Calculations on Σ3 (112)[1-10] symmetric tilt grain boundary of CsCl-structured RuAl with substitutional Si on Ru sites (solute concentration per unit boundary area: 2.29 nm⁻²) with LAK + Landauer transport (remark: the same calculation in r2SCAN missed its lab check on pure metals' clean boundaries; may not be converged) yield a solute-induced increase in specific grain boundary resistance of 0.549 fΩ m², an area-specific resistance of 1.25 fΩ m², a mean probability of electron backscattering at the interface of 63.0 % and a Landauer conductance per unit area of 0.5054 ×10¹⁵ S/m².

Calculations on Co at the coincidence interface of Ru(0001) with β-Si3N4(0001) (most stable site, one solute atom per 1.58 nm², matched at 25:3 surface cells, rotated by 30°, Si3N4 strained by 2.6% and 2.6%) with r2SCAN meta-GGA (remark: an idealized interface, with no sites tried inside the Si3N4) yield a smallest Co-Si spacing around the Co solute of 2.21 Å, a smallest Co-Ru spacing around the Co solute of 2.46 Å, a smallest Co-N spacing around the Co solute of 3.03 Å, a Bader charge on the Co solute atom of -0.20 e, a Hirshfeld-projected local moment on the Co impurity atom of 0.76 Bohr magnetons and a Voronoi volume VV of solute Co of 12.6 Å³.

With r2SCAN meta-GGA, we obtain for a defect pair of a lithium-for-aluminum substitution and a titanium-for-aluminum substitution in 2H-AlN (energetically preferred configuration in each charge state) (remark: not checked against measurements) a ΔV_rel (q = -1, EF = EV) of 5.2 Å³, a defect relaxation volume in charge state -1 at EF = E_CBM of -1.6 Å³, a change in formation energy per unit tensile biaxial strain in the (001) plane for charge state -1 with the Fermi level at the valence band maximum of -279 meV/%, a lowest slope of formation energy vs. tensile strain among defect orientations, uniaxial stress along [100], charge -1, Fermi level at the valence band maximum of -111 meV/% and a maximum strain derivative of the defect formation energy over orientations, uniaxial tension along [100], charge state -1, Fermi level at the VBM of -94 meV/%.

Calculations on one Mo adatom on the Co(0001) surface biaxially compressed by 1.5% with RPBE (remark: not checked against measurements) yield a minimum activation energy for surface diffusion by hopping of 0.294 eV.

With one-shot HSE06 on r²SCAN+rVV10 orbitals and geometries, we obtain for a freestanding (-101)-oriented monoclinic ZrO2 (P21/c) thin film with a thickness of 8 cation layers (HCl adsorbed on both faces, 1 per 35 Å² on each) (remark: not checked against measurements; sensitive to the arrangement of H; the k-mesh can miss a band edge) an EA (bulk band edge, mean of both faces) of 3.57 eV.

Calculations on a defect pair of an aluminum-for-yttrium substitution and hydrogen in an interstitial position in cubic Y2O3 in Ia-3, no. 206 (charge +1, C1 symmetry, local vibrational mode: the highest of 6, mainly a stretch of O-H) with r2SCAN meta-GGA (remark: the structure may be metastable in r2SCAN; rough, as the stretch pulls hard on its neighbours) yield a harmonic frequency ω of 3291 cm⁻¹, a harmonic LVM frequency ω after D-for-H substitution at the defect of 2401 cm⁻¹ and a harmonic vibrational frequency with ¹⁸O substituted for ¹⁶O at an O site 0.98 Å from the defect H atom of 3279 cm⁻¹.

Calculations on a free-standing (101) film of 2 cation layers cut from tetragonal (P42/nmc) Hf0.5Zr0.5O2 (indexed on a 3.6 × 3.6 × 5.2 Å cell, Hf and Zr in alternate planes, with 4 H2O taken up on each face per 45 Å² cell) with r²SCAN+rVV10 (remark: not checked against measurements; sensitive to the arrangement of H; the k-mesh can miss a band edge) yield an EA (bulk band edge, mean of both faces) of 1.15 eV.

With HSE06 on r²SCAN+rVV10 geometries, we obtain for polar orthorhombic (Pca21) ZrO2 with Lu on 6.25% of the cation sites and Nb on 6.25% of the cation sites (stress-free, one quasi-random Zr28Lu2Nb2O64 cell, lowest unconstrained path found for polarization reversal in 32 formula units) (remark: not checked against measurements; its saddle is one of uniform reversal) a ferroelectric switching barrier of 29.8 meV per formula unit.

Calculations on the aqueous species SiH(SiH3)(OH)–SiH3 (reactant, before attack at the bond written as a dash) with B3LYP-D4/C-PCM yield a Si–Si(leaving group) distance of 2.355 Å.

With r2SCAN meta-GGA, we obtain for an N vacancy near the interface of Si3N4 on Si(001) (0.3 Å into the amorphous Si3N4 from interface 1, total charge +1, reaction: among the atoms of the N vacancy + H2, a step that breaks H-H and forms Si-H, Si-N and Si-H) (remark: one path at one site in one model; a more direct path may be much lower; not checked against measurements) an activation energy of the forward reaction of 0.09 eV and an ETS − EFS of 2.30 eV.

With binary-encounter-Bethe (BEB) theory on Hartree-Fock orbitals with an ωB97M-V threshold, we obtain for gaseous RhCp(CO)(PF3) (name: carbonyl(cyclopentadienyl)(trifluorophosphine)rhodium) (remark: not checked against measurements; Hartree-Fock's electronic state may differ from DFT's) a maximum total EI cross section of 22.3 Å² and an E(σ_max) for electron-impact ionization of 89 eV.

With r2SCAN meta-GGA, we obtain for an added Ta atom in a-WSi2 (initial guess: largest voids, structure relaxed, mean across sites) (remark: not checked against measurements; a learned potential made the glass) an E_sol (ref. bulk Ta) of -0.47 eV.

Calculations on aqueous [CrF2(H2O)3] (square pyramidal, quintet) with ωB97M-V/SMD//B3LYP-D4 with 12 explicit outer waters yield a total outer-water charge (IAO) of 0.09 e.

Calculations on the reaction AlMe2(OiPr) → C5H12AlO* + H* (by C-H scission; AlMe2(OiPr) = isopropoxodimethylaluminium) at a full inhibitor layer of butanethiol (bound by BuSH → C4H9S* + ½ H2; 6.1 per nm²), less one molecule per cell, on clean Cu(111) (lateral cell area 1.48 nm², under 10 Pa of gas) with transition-state theory on rev-vdW-DF2//r²SCAN+rVV10 (remark: not checked against measurements; an unconfirmed saddle; the inhibitors move aside, over an unknown barrier; with estimated vibrations) yield a log10 of the rate constant from the adsorbed state in s⁻¹ at 250 °C of -0.1.

Calculations on Ti-alloyed polar Pca2₁ Hf0.5Zr0.5O2 with Ti on 12.5% of cation sites (at zero stress, single quasirandom Hf14Zr14Ti4O64 supercell without domain walls, tensor axes: 1 long axis, 3 along P (P = 0 in fluorite)) with DFT-LDA (remark: not checked against measurements) yield an elastic stiffness constant C44 of 86 GPa, an elastic stiffness constant C55 of 89 GPa and an elastic stiffness constant C66 of 132 GPa.

With r²SCAN + transition-state theory with r²SCAN vibrations, we obtain for a vacant titanium site in TiSi2 in Cmcm, no. 63 (remark: this method missed its lab check on diffusion in compounds; a lower path may exist) a log10 of the defect diffusion coefficient along the a axis in cm²/s at 300 °C of -36.1.

Calculations on 1/6[11-2](111) slip in BN in F-43m, no. 216 (glide-set plane, p-type with a carrier density of 2×10²⁰ cm^-3) with PBEsol on r²SCAN geometries (remark: not checked against measurements) yield a γ_usf with in-plane atomic positions held fixed and relaxation along the plane normal of 3469 mJ/m² and a generalized stacking fault energy (GSFE) at the end of the slip path, relaxed only normal to the fault plane of 176 mJ/m².

With r²SCAN+rVV10, we obtain for the reaction Ru(dmbd)(CO)3 → C9H9O3Ru* + H* (dissociative adsorption; dmbd = 2,3-dimethylbutadiene) on Pt(111), with a quarter layer of O in fcc hollows (2×2) (1.07 nm² supercell) (remark: its electronic state is in doubt) a change in activation energy on including ZPE, with the adsorbed state as the initial state of -0.19 eV, a zero-point energy correction to the transition-state energy relative to the separated reactants of -0.19 eV and a change in zero-point energy from the separated reactants to the product of -0.14 eV.

With rev-vdW-DF2, we obtain for solid Ga(PMe3)ClH2 (crystal of discrete molecules, P21, 2 f.u. per primitive cell) an average Ga–Cl bond length of 2.297 Å, an average Ga–P bond length of 2.405 Å, a shortest intermolecular d(Cl···H) of 2.66 Å, a nearest H–H distance between neighbouring molecules of 2.50 Å, a shortest intermolecular d(Cl···C) of 3.70 Å and a shortest intermolecular d(Ga···Cl) of 3.91 Å.

Calculations on an O atom (bonded to 2 In and 2 Ga; to 1 In and 2 Ga without the defect; 2.87 Å from the defect) at an O vacancy (charge +2; the missing O was bonded to 2 In and 1 Ga; nearest metals In at 2.3 Å, Ga at 2.4 Å, In at 2.4 Å, In at 2.7 Å and Ga at 3.5 Å) in a-InGaZnO (In:Ga:Zn = 2:1:1) with HSE06 on r²SCAN geometries (remark: such values missed their lab check; a learned potential made the glass; includes a lasting rearrangement of the glass) yield a C_Q (e²qQ/h) of ¹⁷O of -2.47 MHz.

Calculations on the reaction O-H* + HfCl4 → O-HfCl3* + HCl on amorphous Al2O3 with 7.2×10¹⁴ OH/cm² (surface cell area 1.11 nm²) with rev-vdW-DF2//r²SCAN+rVV10 (remark: not checked against measurements; one patch of a glass that a learned potential made; other bonds change too; the slab has a lower form) yield a ΔEr for forming the adsorbed products from the non-interacting reactants of -1.34 eV, a reaction energy including product desorption, relative to the separated reactants of -1.12 eV and a product desorption energy of 0.22 eV.

Calculations on polar orthorhombic (Pca21) HfO2 with Fe on 18.8% of the cation sites and compensating vacancies on 4.69% of the O sites (stress-free, one quasi-random Hf26Fe6O61 cell) with DFT-LDA (remark: not checked against measurements) yield a lattice constant a of 5.133 Å, a b-axis lattice constant of 4.958 Å and a cell length c of 4.984 Å.

With CCSD(T)//PBE0-D3(BJ), we obtain for the gas-phase reaction cyclo[C(CCH)CHCHCHCHCH] → cyclo[C(CCH)CHCCHCHCH] + H a ΔHr(T = 298 K) of 471.7 kJ mol⁻¹.

Calculations on near-interfacial V_O defect containing 2 added F atoms, a-Al2O3 on a-InGaZnO4 (2.4 Å from interface 1 on the amorphous InGaZnO4 side) with HISS (remark: one site in one model; shallow levels aren't counted) yield a q for E_VBM ≤ EF ≤ E_CBM in a-InGaZnO4 of 0.00 e.

With r²SCAN ΔSCF on r²SCAN+rVV10 geometries, we obtain for a C atom (bonded to H and 2 C; one of 3 alike) of intact adsorbed MgCp2 on β-Si3N4(0001) surface with 6.0 NH2 and 6.0 NH groups per nm² (areal coverage of 0.67 per square nanometer) (remark: not checked against measurements; partly dissociated, with a bond stretched by over 18%) a C 1s core-level shift with respect to C bound to H, 2 C and Mg in gas-phase magnesocene of -2.43 eV, an initial-state part of the C 1s shift (relative to C bonded to H, 2 C and Mg in gaseous MgCp2) of -1.35 eV and a final-state (screening) part of the C 1s shift (relative to C bonded to H, 2 C and Mg in gaseous MgCp2) of -1.08 eV.

With r²SCAN+rVV10, we obtain for planar-constrained hexagonal h-AlN with 41.7% of the cations replaced by Lu (cell and ions relaxed to zero stress, single Al28Lu20N48 SQS cell) a cell volume per cation of 24.41 Å³ and a ratio of lattice constants c/a of 1.265.

Calculations on carbon in an interstitial position in diamond-cubic Ge in Fd-3m, no. 227 (at the measured lattice, charge 0, atom: C with 3 Ge at 1.85 to 1.92 Å, part of the defect) with HSE06 ΔSCF on r²SCAN geometries (remark: such values missed their lab check; the ground state's spin is unsure; one k-point can split like atoms by about 0.3 eV) yield a C 1s core-level shift with respect to C_Ge in the 0 charge state of -2.21 eV.

Calculations on a rhodium-for-gallium substitution in InGaZnO4 in P2/m, no. 10 (cation-ordered structure, total magnetic moment 2 μB for q = 0 and 1 μB for q = -1) with r2SCAN meta-GGA (remark: one charge would lose its carrier to a band; such values missed their lab check) yield a reorganisation energy λ for q = 0, starting at the q = -1 equilibrium geometry of 0.90 eV, a Huang–Rhys factor S for relaxation in charge state 0 from the geometry of charge state -1 of 39, an effective harmonic phonon energy of the q = 0 potential energy curve in the 0/-1 configuration coordinate diagram of 18 meV, an effective harmonic phonon energy of the q = -1 potential energy curve in the 0/-1 configuration coordinate diagram of 19 meV and a spectral width of the emission at T = 0 K (h⁺ capture, initial q = -1) of 0.40 eV.

Calculations on the reaction CC(CF3)O* → CF3CO* + C* on Ir(111) with r²SCAN+rVV10//rev-vdW-DF2 (remark: the same calculation in rev-vdW-DF2 missed its lab check) yield an activation energy from the adsorbed reactant of 0.62 eV.

With PBE0-D3(BJ)//ωB97X-D3(BJ), we obtain for the gas-phase dissociative electron attachment e⁻ + MoOCl(OMe) → MoOCl + OCH3⁻ (remark: not checked against measurements) a thermodynamic energy threshold E_thr at 0 K of 2.58 eV.

Calculations on the reaction Si-O + HBr → Si-Br + H-O of one molecule with one Si-O bond in P2O5-SiO2 glass with an atomic ratio Si:P of 8:1 (model composition Si32P4O74) (at one 1.63 Å bond picked for a low product, with the attacked Si bonded to 4 O, and the leaving O to 2 Si at an angle of 137° to the bond, with the molecule beside it, before it reacts) with r²SCAN+rVV10 (remark: the glass is a bond-switching model) yield a Si–O distance (attacked atom to leaving atom) of 1.63 Å, a distance between the attacked Si and the Br of the molecule of 4.50 Å, a Br(molecule)–H(transferred) distance of 1.43 Å and a r(leaving O···transferred H) of 4.15 Å.

Calculations on the aqueous cleavage of the Si-H bond of Si(OSiH3)3-H (a cluster model of silicon's native oxide) by two HF (3 further explicit waters, etchant at 1 mol/L, its parts already together, associative path) with B3LYP-D4/C-PCM (remark: this method missed its lab check) yield a free energy rise between the two structures that determine the ωB97M-V barrier (25 °C) of 108.6 kJ mol⁻¹.